First-principles data

With r²SCAN+rVV10, we obtain for RbKSrH4 (I4mm) an electron effective mass of 0.94 m_0.
Calculations on Ba2Ga (I4/mmm) with r²SCAN+rVV10 (remark: metallic, and in good metals electrons carry most of the heat) yield a Wiedemann–Franz estimate of the electron thermal conductivity in PBEsol at room temperature of 21 W/m-K, a bulk/shear modulus ratio of 1.61, a longitudinal wave speed cL of 2.52 km/s, a transverse sound velocity of 1.47 km/s, an average acoustic velocity of 1.63 km/s, a TD of 139 K and a minimum lattice contribution to the thermal conductivity of 0.25 W/m-K.
Calculations on Rb4MnSbCl12 (P4/mmm) with r²SCAN+U+rVV10 yield an electron effective mass in the ab plane of 1.1 m_0 and an effective mass of electrons along the crystallographic c axis of 2.0 m_0.
With DFT (r2SCAN), we obtain for Cs3Y(PO4)2 (P21) a n(O 2p) per atom summed over filled states of 5.1 and a mean energy of the filled oxygen 2p states measured from the valence band edge of -2.19 eV.
With r²SCAN+rVV10, we obtain for GaCr4Te8 (F-43m) a N_4s(EF) of Ga in states/(eV·Ga atom) of 0.012, a N_4p(EF) of Ga in states/(eV·Ga atom) of 0.037, a N_3d(EF) of Cr in states/(eV·Cr atom) of 0.27, a N_5s(EF) of Te in states/(eV·Te atom) of 0.006 and a N_5p(EF) of Te in states/(eV·Te atom) of 0.44.
Calculations on NaLu(SeO4)2 (C2/m) with DFT (r2SCAN) yield a volume of 14.9 Å3/atom.
Calculations on Li2CaTiO4 (I-42m) with DFT (r2SCAN) yield a hole effective mass in the ab plane of 5.3 m_0 and an effective mass of holes in the c direction of 2.5 m_0.
With DFT (r2SCAN), we obtain for ZrV2Mo (Immm) a distance between the nearest vanadium and molybdenum atoms of 2.59 Å and a distance between the nearest zirconium and molybdenum atoms of 2.84 Å.
Calculations on NbFeRh2 (P4/mmm) with DFT (r2SCAN) yield a n(Nb 4d) per atom summed over filled states of 4.1, an EF-referenced center of mass of the occupied Nb 4d partial DOS of -3.18 eV, a n(Fe 3d) per atom summed over filled states of 6.6, an EF-referenced center of mass of the occupied Fe 3d partial DOS of -2.87 eV, a n(Rh 4d) per atom summed over filled states of 8.3 and an EF-referenced center of mass of the occupied Rh 4d partial DOS of -3.03 eV.
Calculations on Dy5Mo2O12 (C2) with r²SCAN+U yield a formation energy per atom of -3.38 eV/atom.
Calculations on potassium lutetium diphosphate (P21/c) with DFT (r2SCAN) yield an energy above the ground-state hull of 0.0 meV atom⁻¹, an E_coh per atom of 5.79 eV/atom and a calculated density of 3.85 g/cm³.
Calculations on Y2Zn16In (R3m) with DFT (r2SCAN) yield a C11 of 173 GPa, a C12 of 54.0 GPa, a C13 of 48.4 GPa, a C33 of 187 GPa, a C44 of 60.9 GPa and a C14 of -1.5 GPa.
With DFT (r2SCAN), we obtain for Sc4CoIr2Zn (R-3m) a B0 of 131 GPa.
With DFT (r2SCAN), we obtain for LaNi2Cu (R-3m) a distance between the nearest nickel and copper atoms of 2.48 Å, a distance between the nearest lanthanum and nickel atoms of 2.89 Å and a distance between the nearest lanthanum and copper atoms of 2.94 Å.
With r²SCAN+rVV10, we obtain for C10H5Cl4NS2 (P21) a n(S 3p) per atom summed over filled states of 3.8, a mean energy of the filled sulfur 3p states measured from the valence band edge of -3.48 eV, a n(Cl 3p) per atom summed over filled states of 5.0 and a mean energy of the filled chlorine 3p states measured from the valence band edge of -3.43 eV.
With r²SCAN + SOC, we obtain for molybdenum disulfide (P-6m2) a valence-band spin splitting Δv of 0.00 meV and a conduction-band spin splitting of 11 meV.
With DFT (r2SCAN), we obtain for K2TlNbO4 (Fmm2) an energy above the ground-state hull of 71 meV atom⁻¹, an E_coh per atom of 4.81 eV/atom, a calculated density of 4.24 g/cm³ and a DFT+SOC formation energy of -2.098 eV/atom.
Calculations on AgPSe2 (P212121) with r²SCAN + SOC yield a r2SCAN-calculated gap including spin-orbit effects of 1.33 eV.
Calculations on Ti3Zn3C (Fd-3m) with DFT (r2SCAN) yield a distance between the nearest titanium and carbon atoms of 2.14 Å and a minimum Zn–Zn interatomic distance of 2.49 Å.
With r²SCAN+rVV10, we obtain for Cs4RbK3I8 (R-3m) a n(I 5p) per atom summed over filled states of 5.8 and a mean energy of the filled iodine 5p states measured from the valence band edge of -0.44 eV.
With hybrid DFT (HSE06), we obtain for Ca2MgFeSi4O12 (C2) a calculated minimum direct band gap of 3.85 eV.
Calculations on NaInGaI3 (P21/m) with r²SCAN+rVV10 yield a n(I 5p) per atom summed over filled states of 5.3 and a mean energy of the filled iodine 5p states measured from the valence band edge of -2.62 eV.
Calculations on Tl3Cu2PdF9 (P-3m1) with DFT (r2SCAN) yield a formation energy per atom of -1.81 eV/atom.
With DFT (r2SCAN), we obtain for Mg6PdCd2 (P-62m) an average Bader volume of Mg of 8.1 Å³, an average Bader volume of Pd of 46.5 Å³ and an average Bader volume of Cd of 43.8 Å³.
With DFT (r2SCAN), we obtain for Ba2Cu2ZrS5 (C2/m) a VB1–VB2 splitting of 0.06 eV.
With DFT (r2SCAN), we obtain for MgIr (Pm-3m) a N_5d(EF) of Ir in states/(eV·Ir atom) of 1.17.
Calculations on Ga2TeS2 (Cc) with r²SCAN+rVV10 yield a formation energy per atom of -0.64 eV/atom.
Calculations on Ca10Si3O12(SO4)3F2 (P-6) with hybrid DFT (HSE06) yield a calculated energy band gap of 6.36 eV.
With DFT (r2SCAN), we obtain for Sc3MoRu4 (R-3m) an unscreened free-electron (Drude) plasma energy of 4.42 eV, a lowest plasmon energy of 11.27 eV, a solar absorptivity of the opaque material of 41 %, a T_vis of a 10 nm film of 14 %, a spectral width of the hyperbolic regime of 0.00 eV and an average interband ε₂ between 800 and 2500 nm of 28.
Calculations on Zr2TaGa2 (P4/mbm) with DFT (r2SCAN) yield a net magnetization of 0.00 μB per atom.
Calculations on YScNi2Zn (Imm2) with DFT (r2SCAN) yield a N_4d(EF) of Y in states/(eV·Y atom) of 0.63, a N_3d(EF) of Sc in states/(eV·Sc atom) of 0.74, a N_3d(EF) of Ni in states/(eV·Ni atom) of 0.31 and a N_3d(EF) of Zn in states/(eV·Zn atom) of 0.011.
With DFT (r2SCAN), we obtain for Y3RuIr2In2Sn (Amm2) a spectral width of the hyperbolic regime of 0.00 eV and an average interband ε₂ between 800 and 2500 nm of 42.